When BaSr2O3 [Immm, No. 71] is calculated with r²SCAN, the heat of formation is -2.88 eV atom⁻¹. We ran G0W0@PBEsol on Fe2C [Pnnm] and found that its τe at 2 eV (G₀W₀, PBEsol starting point) is 3.9 fs, its PBEsol+G₀W₀ inelastic mean free path (IMFP) of 2 eV electrons is 1.3 nm, its PBEsol+G₀W₀ inelastic mean free path (IMFP) of 5 eV electrons is 0.8 nm, its hole lifetime at 2 eV (G0W0 on PBEsol) is 2.7 fs, its inelastic mean free path λh for holes at 2 eV from one-shot GW with a PBEsol starting point is 0.5 nm and its IMFP of majority-spin electrons relative to minority-spin electrons at 2 eV (single-shot GW, PBEsol orbitals) is 3.4. We ran DD-r2SCANH with spin-orbit coupling on AgGa5Se4S4 [P-42m, No. 111] and found that its lowest direct band-to-band transition energy minus band gap in DD-r2SCANH is 0.26 eV. When Y2Zr2O7 [Fd-3m, No. 227] is calculated with G0W0@r2SCAN (with r2SCAN's spin-orbit coupling added), the theoretical lowest direct energy gap at the G0W0 level including spin–orbit interaction is 4.96 eV and the theoretical difference between the direct and fundamental band gaps (G0W0+SOC) is 0.02 eV.